Simulation summary

r²SCAN+U gives O9PaSr3V2 [P1] an effective density of states in the valence band at 300 K of 2.7e+20 cm⁻³, a VB1–VB2 splitting in the spin channel of the VBM of 0.00 eV and an absolute energy difference between the majority- and minority-spin VBMs of 2.01 eV.

r²SCAN+U gives O8TiV3 [Cc] an effective density of states in the valence band at 300 K of 1.6e+20 cm⁻³, a VB1–VB2 splitting in the spin channel of the VBM of 0.06 eV and an absolute energy difference between the majority- and minority-spin VBMs of 2.19 eV.